Computed values

Ga on the Zn site in As2Pd7Sb2Zn (space group C2/m, no. 12) (1-in-4 replacement) was studied in DFT-PBEsol, where its lattice constant a equals 5.438 Å, its lattice constant b equals 5.436 Å, its lattice constant c equals 15.17 Å, its mean distance from the doped site to its 12 nearest neighbours equals 2.738 Å and its change in volume per atom equals 0.045 %.